orthorhombic PtSiTi (space group Pnma, No. 62), (010) in-plane biaxial strain of -1%
functional: DFT-PBEsol
atomic volume: 14.4 Å3/atom

trigonal MoSe2Te2W (space group P3m1, No. 156), uniaxial [1-100] strain of -1.6%
functional: MACE-MPA-0+D3(BJ) (machine-learned potential)
lowest optical-branch frequency at the BZ center (negative for an imaginary mode): 17.68 1/cm